When cubic cobalt disilicide [Fm-3m] (fluorite-type structure, in compression along [110], other stresses relaxed) is calculated with RPBE (remark: past the first instability in r2SCAN), the σ<sub>true</sub> (compression positive) at compressive strain ε = 6% is 6.95 GPa, the σ<sub>true</sub> (compression positive) at compressive strain ε = 8% is 8.38 GPa, the σ<sub>true</sub> (compression positive) at compressive strain ε = 10% is 9.31 GPa, the σ<sub>true</sub> (compression positive) at compressive strain ε = 12% is 10.5 GPa, the σ<sub>true</sub> (compression positive) at compressive strain ε = 14% is 12.5 GPa and the σ<sub>true</sub> (compression positive) at compressive strain ε = 16% is 15.5 GPa.
We ran r²SCAN on a Zn atom (bonded to 4 O; 3.62 Å from the defect) at interstitial H (charge +1; as a hydroxyl; nearest metals Ga at 2.4 Å, Zn at 2.6 Å, In at 2.6 Å, Ga at 3.1 Å and Ga at 3.5 Å) in amorphous In-Ga-Zn oxide (In:Ga:Zn = 1:1:4) (remark: such values missed their lab check; a learned potential made the glass) and found that its C_Q(⁶⁷Zn) is 21.1 MHz and its electric field gradient asymmetry parameter is 0.70.
When *MoO(CH<sub>2</sub>CHCHCH<sub>2</sub>) → *Mo(CH<sub>2</sub>CHCHCH<sub>2</sub>) + *O over Mo(110) is calculated with rev-vdW-DF2 (remark: this method puts whole depositions too far uphill; close to its periodic image, so may depend on the cell's size), the reaction energy relative to isolated adsorbed species, without coadsorbate interactions is -0.01 eV.
We ran HSE06 + Boltzmann transport with a constant relaxation time on NbPdSi [Pnma] (r2SCAN structure, axes b < a < c) (remark: the same calculation in r2SCAN missed its lab check on Hall coefficients for a constant mean free path) and found that its ordinary low-field Hall coefficient R<sub>H</sub> for B ∥ a at 295 K (negative for electrons) is -5.07 ×10⁻¹⁰ m³/C, its ordinary R<sub>H</sub> at 295 K (H ∥ b, low-field limit, negative if electron-like) is -7.10 ×10⁻¹⁰ m³/C, its low-field ordinary Hall coefficient R<sub>H</sub> at 295 K for B ∥ c is -2.59 ×10⁻¹⁰ m³/C and its ordinary Hall effect (OHE) coefficient averaged over orientations at 295 K (weak field, negative for electrons) is -4.92 ×10⁻¹⁰ m³/C.
When interstitial N in a stack of orthorhombic Hf0.5Zr0.5O2 between TiN(111) electrodes with 5.6 more O per nm² (1.5 Å from the electrode's outer plane at interface 1, 6.3×10¹³ per cm²) is calculated with GGA-PBEsol (remark: one site in one model; the defect moves or rebonds away from this site), the defect-to-electrode electron transfer (Bader charge analysis) is -0.34 and the Q<sub>Bader</sub>(N) is -1.73 e.
When Te on S's site in free-standing monolayer 1T-SnS2 is calculated with rev-vdW-DF2 (remark: a lower bound, as the guest's own compounds aren't counted; not checked against measurements), the neutral defect formation energy under Sn-rich conditions, with μ_Te referenced to solid Te is 0.17 eV and the neutral defect formation energy under S-rich conditions, with μ_Te referenced to solid Te is 0.72 eV.
We ran HSE06-D3(BJ)//r2SCAN+rVV10 on the reaction In* + 3 F* → In vacancy + InF3(g) at a top In atom (originally bonded to 3 O and 3 F) on In<sub>2</sub>O<sub>3</sub>(111) (bixbyite, Ia-3, fluorinated surface, 3.4 F/nm²) (1.78 nm² cell) (remark: not checked against measurements) and found that its energy required for desorption of the etch product is 6.17 eV.
We ran r²SCAN on an In atom (neighbours O at 2.08, 2.08, 2.10, 2.12 and 2.19 Å; nearest metal Ga at 3.01 Å; 2.25 Å from the defect) at an O vacancy (charge +2; the missing O was bonded to 3 In and 1 Zn; nearest metals In at 2.3 Å, In at 2.4 Å, In at 2.4 Å, Zn at 2.7 Å and Ga at 3.6 Å) in amorphous oxide with a metal composition of In:Ga:Zn = 4:1:1 (remark: such values missed their lab check, which had only other elements; a learned potential made the glass; includes a lasting rearrangement of the glass) and found that its ¹¹⁵In quadrupole coupling C_Q (eQV_zz/h) is 228 MHz and its electric field gradient asymmetry parameter is 0.53.
We ran CCSD(T)//ωB97X-D3(BJ) on dissociative electron attachment to gas-phase CF<sub>2</sub>Br yielding CF<sub>2</sub>⁻ + Br (remark: not checked against measurements) and found that its thermodynamic energy threshold E<sub>thr</sub> at 0 K is 1.17 eV.
When the reaction N-H* + Ru(C6H6)(chd) → N-Ru(C6H6)(chd·H)* (Ru(C6H6)(chd) = (benzene)(1,3-cyclohexadiene)ruthenium) at a full inhibitor layer of acetic acid (bound by AcOH + NH2* → C2H3O2* + NH3; 4.3 per nm²) on amorphous Si3N4 with 4.3 NH2 and 4.3 NH per nm² (1.16 nm² cell, gas at 10 Pa) is calculated with transition-state theory on r2SCAN+rVV10 (remark: not checked against measurements; a spectator ligand has slipped on or left its metal; its edge-sharing tetrahedra may be unusually reactive; one patch of a glass that a learned potential made; the product can fall back, so it assumes a further step that takes 1 s; the slab has a lower form; with estimated vibrations), the log10 of the net rate per site in s⁻¹ at 150 °C, ignoring competing reactions is -26.4, the log10 of the net rate per site in s⁻¹ at 250 °C, ignoring competing reactions is -24.3 and the log10 of the net rate per site in s⁻¹ at 350 °C, ignoring competing reactions is -22.9.
When the bimolecular gas-phase addition step SiH<sub>4</sub> + OsO<sub>4</sub> → OsO<sub>2</sub>(SiH<sub>3</sub>O)(OH) is calculated with CCSD(T)//ωB97X-D3(BJ) (remark: not checked against measurements; its basis overbinds saddles with such heavy atoms, so the barrier is probably too low), the 298 K activation enthalpy for the singlet channel measured from the separated-reactant asymptote is 71.3 kJ/mol.
We ran a collision-limit estimate on ωB97M(2)//PBE0-D3(BJ) on the gas-phase reaction Ru(CO)4(PEt3) → Ru(CO)3(PEt3) + CO (remark: not checked against measurements) and found that its upper bound on log10(k∞/s⁻¹) at 200 °C is 1.9, its upper bound on log10(k∞/s⁻¹) at 300 °C is 4.7 and its upper bound on log10(k∞/s⁻¹) at 400 °C is 6.7.
When a nearest-neighbor Ge<sub>Si</sub>–O<sub>C</sub> pair in 4H-silicon carbide (4H polytype, charge 0, on the Si site with 4 C at 1.89 to 1.90 Å and the C site with 4 Si at 1.89 Å, atom: O with 2 Si at 1.68 Å, part of the defect) is calculated with r2SCAN ΔSCF (remark: such values missed their lab check), the O 1s core-level shift with respect to O_C in the +2 charge state is -2.76 eV, the initial-state term of ΔE<sub>B</sub>(O 1s) (reference: O on the C site, defect charge +2) is -3.26 eV and the final-state component of the O 1s CLS (vs. O_C with q = +2) is 0.50 eV.
We ran rev-vdW-DF2//r2SCAN+rVV10 on HNMe2 adsorbed on bare amorphous InGaZnO4 (coverage 0.86 per nm², intact) (remark: not checked against measurements; one small patch, and a learned potential made the glass) and found that its adsorption energy E<sub>ads</sub> (negative = exothermic) is -1.74 eV.
We ran DFT-LDA on perovskite SrTiO<sub>3</sub> with 1 Sr replaced by Ba in a supercell of 4 formula units ((001) film clamped to the lattice of SrMoO3, space group Pm, pseudocubic axes a ≤ b, single domain at 0 K and fixed strain) (remark: the same calculation in r2SCAN+rVV10 missed its lab check; for one orientation of the dopants; the cell is polar, so this may be a frozen ferroelectric's response; omits the quantum motion that keeps real SrTiO3 non-polar) and found that its min. principal dielectric constant (static) is 75.3, its middle eigenvalue of ε<sub>static</sub> is 150 and its static dielectric constant κ along the highest-permittivity principal axis is 172.
We ran HSE06//r2SCAN+rVV10 on a-HfO<sub>2</sub>, initial OH density 6.7 nm⁻², OH → Cl exchange 6.7 nm⁻² (1.20 nm² cell) (remark: a rebuilt layer, which a real surface needn't reach; one patch of a glass that a learned potential made) and found that its E<sub>vac</sub>(modified) − E<sub>vac</sub>(unmodified), each relative to the potential deep in the slab is 2.25 eV.
When dissociative electron attachment to gas-phase GeBrI<sub>3</sub> yielding GeI<sub>3</sub>⁻ + Br is calculated with ωB97M-V//ωB97X-D3(BJ) (remark: not checked against measurements), the thermodynamic energy threshold E<sub>thr</sub> at 0 K is -0.96 eV.
We ran r²SCAN on an interstitial O<sub>2</sub> in amorphous InGaZnO_x (In:Ga:Zn = 1:3:6) (at a site beside a void where it rests at charge 0 as a triplet O2 molecule, with O bonded to Zn at 2.32 Å, and O bonded to no metal) (remark: a learned potential made the glass; not checked against measurements, and a related check on crystals missed; one site in one model; includes a lasting rearrangement of the glass) and found that its (0/2-) thermodynamic transition level below the conduction band edge is 0.70 eV and its (-/2-) thermodynamic transition level below the conduction band edge is 0.54 eV.
We ran r2SCAN+rVV10 on a 3-atom Ag cluster on Pt(111) (lowest form found, unreacted with the surface) (remark: this method missed its lab check; the program warned about an electronic state) and found that its energy gain per atom on clustering of isolated adatoms (positive if clustering is favourable) is 0.09 eV, its reaction energy for cluster(N) → cluster(N−1) + isolated adatom, all adsorbed is 0.22 eV, its energy per atom above the bulk-metal reference is 0.02 eV and its binding energy per atom relative to free atoms (positive = bound) is 3.15 eV.
We ran r2SCAN+rVV10 on bis(acetylacetonato)dicarbonylruthenium adsorbed on AlN(0001) with every outermost Al atom capped, 75% by NH<sub>2</sub> and 25% by NH<sub>3</sub> (1.00 nm² cell) (remark: crowded by its periodic images; the polar slab has an unscreened field) and found that its adsorption-induced dipole moment per cell, positive if its positive end points away from the surface is 0.00 e Å, its zero-point energy (ZPE) contribution to the adsorption energy is 0.02 eV and its ΔS<sub>ads</sub>^harm at 250 °C, 1 bar is -217 J/(mol K).
We ran r²SCAN on a nearest-neighbor C<sub>Si</sub>–H<sub>i</sub> pair in low quartz (silica) (in its lowest form at each charge) (remark: not checked against measurements) and found that its algebraically smallest eigenvalue of P<sub>ij</sub>, the elastic dipole tensor, in the -1 charge state with E<sub>F</sub> at the valence-band edge (positive if the crystal expands) is -6.7 eV, its elastic dipole tensor, middle principal component, q = -1, E<sub>F</sub> at VBM, positive if the defect expands the lattice is -1.1 eV and its largest elastic dipole eigenvalue at charge -1, Fermi energy at the valence-band maximum (positive if the lattice expands) is 7.5 eV.
We ran B2GP-PLYP-D3(BJ)//ωB97X-D3(BJ) on dissociative electron attachment to gas-phase HfCl<sub>3</sub>(OSiH<sub>3</sub>) yielding HfCl<sub>2</sub>(OSiH<sub>3</sub>)⁻ + Cl (remark: not checked against measurements) and found that its thermodynamic energy threshold E<sub>thr</sub> at 0 K is 4.14 eV.
We ran PBEsol ΔSCF on r2SCAN+rVV10 geometries on an O atom (in ClMoO2; bonded to Mo, and to Ti of the surface) of the adsorbed product of the step O-H* + MoO2Cl2 → O-MoO2Cl* + HCl on (001)-oriented anatase TiO<sub>2</sub> after surface hydroxylation (4.7 × 10¹⁴ terminal OH groups/cm²) (coverage 0.78 per nm²) (remark: its lab check passed, but had no case like this; the real surface's full reconstruction is left out; the product may have lower forms) and found that its O 1s XPS binding energy referred to the vacuum level of the surface before adsorption and calibrated to a single measured peak is 536.23 eV and its E<sub>B</sub>(O 1s) − E<sub>B</sub>(substrate O 1s) is 0.55 eV.
We ran DLPNO-CCSD(T)/CBS//B3LYP-D4 plus ωB97M-V/SMD solvation on the aqueous reaction H11N7Si4 (SMILES N[Si]12N[SiH]3N[SiH](N[SiH](N3)N1)N2) + H2O → H13N7OSi4 (SMILES N[SiH]1N[SiH]2N[SiH](N1)N[Si](N)(O)N2) (undissociated molecules at 1 mol/L in pure water, no explicit solvent) (remark: checked against only a few measurements) and found that its Gibbs free energy of reaction at 25 °C is -81.8 kJ/mol.